Formula & Symmetry & Case & Theory & Remark & Surface formation energy [J/m2] \\
\hline
BaSrIrGa & R3m & (112̄0) face, 4.3 Å thick film & DFT-r2SCAN & - & 0.53 \\
Zr₂Ni₂In & Cmmm & (100) face, 7.8 Å thick film & DFT-r2SCAN & - & 1.95 \\
MgZn₂O₃ & Pmn2₁ & (010) face, 9.6 Å thick film & PET-MAD-S 1.6 (machine-learned potential) & - & 1.52 \\
Sc3Cu & Pnma & (010) surface, 13.0 Å film & vdW-DF-cx & doubtful: it includes the strain energy of another functional's geometry & 1.81 \\